According to DFT-HSE06, La2Pd3Zn6 (space group P-62m) (remark: doubtful: it includes the strain energy of another functional's geometry) has a formation energy per atom of -0.58 eV atom⁻¹.

According to MACE-MPA-0 (machine-learned potential), ScTi5Zn7 (space group R3m) has a formation energy per atom of -0.16 eV atom⁻¹.

According to DFT-r2SCAN, PdCu4 (space group C2/m) has a formation energy per atom of -0.07 eV atom⁻¹.

According to TPSS, SrCaMgAsSb (space group Cmc21) (remark: doubtful: it includes the strain energy of another functional's geometry) has a formation energy per atom of -1.08 eV atom⁻¹.

At the DFT (LDA) level, KNaMoO2F4 (space group P4/nmm) (remark: doubtful: it includes the strain energy of another functional's geometry) shows a formation energy per atom of -2.63 eV atom⁻¹.

At the PET-OMat-S (machine-learned potential) level, Fe3Co2Si3 (space group Cmmm) shows a formation energy per atom of -0.43 eV atom⁻¹.

According to DFT (LDA), Co5Al3 (space group Cmmm) (remark: doubtful: it includes the strain energy of another functional's geometry) has a formation energy per atom of -0.40 eV atom⁻¹.

According to r2SCAN+SOC, Y8C3NSe4 (space group R-3m) (remark: doubtful: it includes the strain energy of another functional's geometry) has a formation energy per atom of -1.60 eV atom⁻¹.